Simulation summary

We ran PBEsol on the point defect O$_{i}$ in cubic NiSi$_2$ (No. 225) (remark: not checked against measurements; the real crystal may never be dilute in its defects) and found that its formation energy relative to that of O's most stable site (extreme Ni-rich limit, where a native defect costs no energy) is 0.00 eV, its formation energy relative to that of O's most stable site (extreme Si-rich limit, where a native defect costs no energy) is 1.02 eV and its formation energy relative to that of O's most stable site (chemical potentials midway between their two extremes) is 0.31 eV.